Calculated properties

Compound & Symmetry & Case & Method & Lowest Γ-point phonon frequency excluding acoustic modes (imaginary reported as negative) [cm-1] \\
\hline
SnSi7 & Amm2 & +2% biaxial strain in the (001) plane, other dimensions held & CHGNet 0.3.0 (machine-learned potential) & 58.97 \\
monoclinic ordered GeS$_{0.25}$Se$_{0.75}$ & Pm & +2.4% uniaxial deformation along [100] & rVV10 & 29.88 \\
cubic CdRbCl$_{3}$ & - & in the unit cell of CsCdCl$_{3}$ & DFT-PBE & 31.54 \\
hexagonal AlCu & P-6m2 & - & DFT-PBE & 171.1 \\